formula & symmetry & system & method & remark & result \\
\hline
the reaction Zn(C2H5)* → Zn* + C2H5* on Ni(111) & - & - & RPBE//rev-vdW-DF2 & - & activation barrier relative to the adsorbed reactant 1.13 eV \\
hydrolysis of the Si–N bond in the silicon nitride cluster model Si(OH)3-NH2 by water in aqueous solution & - & associative route in pure H₂O, 6 explicit waters in addition to the reactants & ωB97M-V/SMD//B3LYP-D4 & this method missed its lab check; in ωB97M-V/SMD it lies below a neighboring minimum, so is no barrier from that side & Gibbs free energy of the second transition state (H transfer) relative to the separated reactants at 25 °C 46.8 kJ mol⁻¹; free energy of the third transition state (2 hydrogen transfers) relative to the isolated reactants at 25 °C 45.9 kJ mol⁻¹ \\
c-Si & - & substitutional Ag, q = +1, defect density 1×10²⁰ cm⁻³, without phonon-carrier scattering & r2SCAN + T-matrix and Boltzmann transport & this method missed its lab check on dopants that give free carriers; rough, as its electronic state depends on the k-points; sensitive to a small gap between the defect's levels & avg. phonon-defect relaxation rate 1/τ_def (f = 1 THz) 4.2 ns⁻¹; avg. phonon-defect relaxation rate 1/τ_def (f = 1.5 THz) 470 ns⁻¹; avg. phonon-defect relaxation rate 1/τ_def (f = 2 THz) 190 ns⁻¹; avg. phonon-defect relaxation rate 1/τ_def (f = 3 THz) 290 ns⁻¹; avg. phonon-defect relaxation rate 1/τ_def (f = 4 THz) 160 ns⁻¹; avg. phonon-defect relaxation rate 1/τ_def (f = 6 THz) 150 ns⁻¹ \\
gas-phase dissociative ionization e⁻ + SiCpMe2 → SiMe2⁺ + Cp + 2 e⁻ & - & - & CCSD(T)//ωB97X-D3(BJ) & not checked against measurements & thermodynamic energy threshold E_thr at 0 K 9.87 eV \\
4H-SiC(0001) surface with each topmost Si atom capped by one OH & - & etch step (*C)3Si(OH) + HCl(g) → (*C)2SiCl(OH) + *CH (HCl breaking the Si-C back bond), 0.98 nm² surface cell & rev-vdW-DF2//r2SCAN+rVV10 & not checked against measurements; on the hexagonally stacked one of this polytype's two terraces & binding energy of the reactant to the surface (negative if bound) -0.30 eV; reaction energy from separated reactants to product 2.78 eV \\
amorphous Si3N4 & - & one Kr atom, at one cell's bottleneck, in a ring of 5 Si and 5 N atoms, centred 1.04 Å from the nearest atom of the undisturbed glass, closest contact Kr to Si 2.20 Å & rev-vdW-DF2 on r2SCAN+rVV10 geometries & not checked against measurements; a learned potential made the glass; bonds of the glass change & activation energy of permeability (peak of the lowest-barrier path across the glass, gas-phase reference) 8.64 eV; migration energy Em (deepest site to the peak of the lowest-barrier path across the glass) 6.45 eV \\
amorphous In-Ga-Zn oxide (In:Ga:Zn = 2:3:1) & - & O atom (neighbours Ga at 1.93 Å (which has 4 O), In at 2.16 Å (6 O), In at 2.18 Å (5 O), In at 2.41 Å (6 O)), defect-free, quenched sample 2 & HSE06 ΔSCF on r2SCAN geometries & not checked against measurements; a learned potential made the glass & EB(O 1s) − ⟨EB(O 1s, defect-free film)⟩ 0.11 eV \\
monoclinic HfO2 & P2_1/c, #14 & Pd on the Hf site, energetically preferred configuration in each charge state & HSE06 & the supercell may bias an open shell's anisotropy; not checked against measurements & biaxial strain coefficient of the formation energy ((001) plane, tensile strain positive) in charge state -1, Fermi energy at the valence-band maximum -48 meV/%; ∂E_form/∂ε for [100] uniaxial loading with free lateral relaxation, tensile strain positive, charge -1, Fermi energy at the VBM -66 meV/% \\
zinc-blende GaAs & F-43m & H on As's site, neutral, H relaxed off the site, like an interstitial beside a vacancy & r2SCAN & rough, as an atom is too loosely held to be harmonic & on-site IFC of H (softest axis) 0.9 eV/Å²; H self-force constant in the principal direction of intermediate stiffness 1.1 eV/Å²; on-site IFC of H (stiffest axis) 11.7 eV/Å² \\
Hf(OiPr)4 adsorbed on amorphous SiO2 with 4.1 F per nm² & - & adsorbed without dissociation, 0.69/nm² & RPBE-D3//r2SCAN+rVV10 & not checked against measurements; one small patch, and a learned potential made the glass; counts from the monomer, though the vapour can be largely dimers; the surface is metastable, as it has a lower form & adsorption energy (negative if bound) -0.97 eV \\
Sc(Me-amd) adsorbed on Al/Sc-terminated Al3Sc(111) & - & Me-amd: N,N'-dimethylacetamidinate & rev-vdW-DF2 & - & shortest Sc–Al bond length between adsorbate and surface 2.80 Å; longest Sc-N bond length in the adsorbate 2.12 Å; longest C-N bond length in the adsorbate 1.45 Å; Sc–C bond length in the adsorbate 2.46 Å; r(C–C) within the adsorbate 1.50 Å \\
dissociation of ClO3⁻ into ClO2 and O⁻ in the gas phase & - & - & ωB97M-V//ωB97X-D3(BJ) & not checked against measurements & reaction energy for dissociation at 0 K 4.16 eV \\
an extra Li atom in silicon-rich hydrogenated amorphous silicon nitride (SiN:H) with 13% H & - & charge +1, Fermi level at mid-gap, mean over cells' lowest sites & r2SCAN & not checked against measurements; the glass is a bond-switching model & solution energy relative to bulk Li -0.98 eV; insertion energy relative to an isolated Li atom -2.55 eV \\
free-standing Hf0.5Zr0.5O2 slab (parent phase: polar orthorhombic Pca21, orientation: (001), cation layers: 3) & - & polar axis c, Hf and Zr in alternate planes, 1×2 cell, with 1 × (O²⁻ added on the positive face and O²⁻ taken off on the negative face) per 53 Å² cell, faces named by its polarization as cut & PBEsol on r2SCAN+rVV10 geometries & not checked against measurements; the film left that phase as it relaxed, and what it became depends on the search & slab energy in excess of the bulk crystal divided by the total area of both surfaces 1.412 J m⁻²; energy difference E − Em (m: bulk monoclinic P21/c phase) 832.4 meV per cation; energy change relative to the bare film per pair of surface charges added (negative = favorable) -5.058 eV; ΔE_vac (P+ surface minus P− surface) 0.38 eV \\
EtOH adsorbed on hydroxylated rutile SnO2(110), with 4.7 terminal OH and 4.7 bridging OH per nm² & - & adsorbed without dissociation, 0.78/nm² & r2SCAN+rVV10 & - & sum of the net atomic Bader charges over the adsorbate 0.01 e; vacuum-level change caused by the adsorbate 0.05 eV \\
SiHOC(CH3)(CHC(CH3)(O))* → acac* + SiH* on Mo(110) & - & acac: acetylacetonate & optB88-vdW//rev-vdW-DF2 & the same calculation in rev-vdW-DF2 missed its lab check & activation barrier relative to the adsorbed reactant 0.02 eV \\
polar orthorhombic (Pca21) HfO2 with Al on 6.25% of the cation sites, Ti on 3.12% of the cation sites and compensating vacancies on 1.56% of the O sites & - & stress-free, one quasi-random Hf29Al2TiO63 cell, single domain, axis 1 the long one and 3 along the polarization as counted from fluorite & LDA & not checked against measurements; uncertain, as one strain is very soft & piezoelectric strain constant d33 -2.3 pm/V; piezoelectric strain constant d31 -1.2 pm/V; piezoelectric strain constant d32 -3.2 pm/V; piezoelectric strain constant d15 -1.8 pm/V; piezoelectric strain constant d24 13.8 pm/V \\
WOCl4* → WOCl3* + Cl* on W(110) & - & - & rev-vdW-DF2 & this method missed its lab check; it probably has a faster way to split; no saddle, as the path falls straight to the products; the top lies below the separated reactants or products & peak energy of the proposed reaction pathway with respect to the adsorbed reactant -0.03 eV; peak energy of the proposed reaction pathway with respect to the gaseous reactant -4.77 eV \\
Al(N(CH3)2)3 adsorbed on Al-terminated γ-TiAl(110) & - & - & RPBE//rev-vdW-DF2 & the same calculation in rev-vdW-DF2 missed its lab check & adsorption energy E_ads (negative = bound) -1.03 eV; formation energy ΔEf with respect to solid aluminum and gaseous CH4, NH3 and H2 5.42 eV \\
zinc blende BN & - & B self-interstitial, charge +2, spin 1/2, about C3v symmetry, nucleus: N with 4 B at 1.54 to 1.58 Å, 3.54 Å from the atom with the most spin, mean of 3 alike & r2SCAN on HSE06 geometries & this charge is never the stable one; in a test radical the isotropic part was over 25% off the all-electron value & ¹⁴N isotropic hyperfine coupling constant 5.66 MHz; dipolar hyperfine coupling T of ¹⁴N (A∥ = A_iso + 2T) 0.23 MHz \\
CH3CHCH2 adsorbed on Co/Si-terminated CoSi2(110) & - & - & RPBE//rev-vdW-DF2 & the same calculation in rev-vdW-DF2 missed its lab check & adsorption energy E_ads (negative = bound) -0.61 eV; E_f (vs. CH4(g), H2(g)) 2.42 eV \\
amorphous indium-gallium oxide (1:2 In:Ga) & - & In atom (bonded to 6 O; 2.24 Å from the defect) at an O vacancy (charge +2; the missing O was bonded to 1 In and 2 Ga; nearest metals Ga at 1.7 Å, Ga at 1.9 Å, In at 2.2 Å, In at 3.2 Å and Ga at 3.5 Å) & HSE06 on r2SCAN geometries & such values missed their lab check, which had only other elements; a learned potential made the glass & C_Q(¹¹⁵In) 140 MHz \\
gas-phase dissociative electron attachment e⁻ + ZrMeCl2 → ZrMeCl⁻ + Cl & - & - & r2SCAN-D4//ωB97X-D3(BJ) & not checked against measurements & thermodynamic energy threshold E_thr at 0 K 4.47 eV \\
metal-ferroelectric-metal stack of (001)-oriented P4mm BaTiO3 and Pt(001) electrodes at zero bias & - & 17 cation planes thick, ending in TiO2, fcc Pt strained to fit the film, abrupt single-domain model, planes counted from the interface that the polarization points away from & r2SCAN+rVV10 & not checked against measurements & average Bader charge of the cations in cation plane 13 2.29 e; average Bader charge of the cations in cation plane 14 1.56 e; average Bader charge of the cations in cation plane 15 2.29 e; average Bader charge of the cations in cation plane 16 1.56 e; average Bader charge of the cations in cation plane 17 2.12 e \\